DFT results

## glassy (HfO2)0.605(SiO2)0.314(Sc2O3)0.081
r²SCAN+rVV10 results
remark: a learned potential made the glass; this method failed its lab check; its conductivities tend to be low
AF thermal conductivity at 100 K: 0.343 W/m-K
AF thermal conductivity at 150 K: 0.473 W/m-K
AF thermal conductivity at 200 K: 0.570 W/m-K
AF thermal conductivity at 250 K: 0.642 W/m-K
AF thermal conductivity at 400 K: 0.764 W/m-K
AF thermal conductivity at 500 K: 0.804 W/m-K

## glassy Ge39Se50S11
DFT-r2SCAN results
remark: a learned potential made the glass
static relative permittivity: 10.823